{"formula": "GeSe", "case": "Al dopant on a Ge site in a sheet, 6.25% Al-doped", "xc": "PBEsol", "remark": "doubtful", "ionization potential [eV]": 4.72}
{"formula": "NbPt6Sn", "sg": "P4/mmm, No. 123", "case": "neutral Pt on the Nb site, 32-atom cell, chemical potentials of the pure elements", "xc": "rev-vdW-DF2", "remark": "doubtful: it includes the strain energy of another functional's geometry", "defect formation energy [eV]": 1.99}
{"formula": "(10-10) ZrCuAl surface", "sg": "P-62m, No. 189", "case": "17.0 Å thick layer", "xc": "PBEsol", "density of states within about 0.2 eV of the Fermi level [states/eV per atom]": 0.712}
{"formula": "WMo2S5Te", "sg": "Cm, No. 8", "xc": "PBEsol", "remark": "doubtful: it includes the strain energy of another functional's geometry", "energy of formation [eV per atom]": -0.82}
{"formula": "SnPtS4", "sg": "C2/m", "xc": "rev-vdW-DF2", "density [g/cm³]": 5.852, "mean distance to the nearest neighbour [Å]": 2.435, "mean distance from S to its 3 nearest neighbours [Å]": 2.497}
{"formula": "CdHg2Zn3Te6", "sg": "Cm, No. 8", "case": "neutral Zn vacancy defect (site 2 of 3), simulation box of 36 atoms", "xc": "r²SCAN", "mean outward shift of the defect site's first shell of neighbours [Å]": -0.149, "largest shift of a host atom [Å]": 0.244}
{"formula": "(10-10) Ba2LaAg6 surface", "sg": "P6/mmm, No. 191", "case": "7.2 Å thick layer", "xc": "HSE12s", "remark": "doubtful: it includes the strain energy of another functional's geometry", "surface energy [J/m²]": 0.61}
{"formula": "c-In2O3", "case": "Re dopant on an In site (site 1 of 2), 1 out of 16", "xc": "LDA", "remark": "doubtful: the moment doesn't fit the electron count, so bands are partly filled on this k-mesh", "net spin moment of the cell [μB]": 2.963, "largest spin moment on one atom [μB]": 2.069}
{"formula": "NaZnSO4F", "sg": "C2/c, No. 15", "case": "Se dopant on an O site (site 2 of 2), 1 out of 16", "xc": "PBEsol", "substitution energy [eV]": 3.47}
{"formula": "Nb2O5", "sg": "P-1, No. 2", "case": "Al dopant on a Nb site, 1 out of 8", "xc": "r²SCAN+D3(BJ)", "remark": "doubtful: it includes the strain energy of another functional's geometry", "substitution energy [eV]": 4.09}
{"formula": "MoCr4", "sg": "I4/m, No. 87", "xc": "LDA", "remark": "doubtful: the average over energy may be far from the value at the Fermi level itself, and can even change the other way", "density of states within about 0.4 eV of the Fermi level [states/eV per atom]": 0.818}
{"formula": "VPd4Ni3Ge4", "sg": "Amm2", "case": "neutral Pd vacancy (next to 5 Ge, 3 Ni, 4 Pd and 1 V), 36-atom cell", "xc": "PBEsol", "density of states within about 0.4 eV of the Fermi level [states/eV per atom]": 0.610, "spin polarisation near the Fermi level [%]": 2.26, "net spin moment of the cell [μB]": 4.799, "largest spin moment on one atom [μB]": 1.189}